Within SevenNet-0 (machine-learned potential), cubic Mg4Te3O (space group #215) is found to have a lowest optical phonon at the zone centre (negative if imaginary) of 61.77 cm⁻¹.
Within HSE06 hybrid DFT, cubic ReO3 (+1% uniaxial strain parallel to [111]) is found to have a density of states within about 0.2 eV of the Fermi level of 0.174 states/eV per atom and a mean Fermi velocity of 10.83 10⁵ m/s.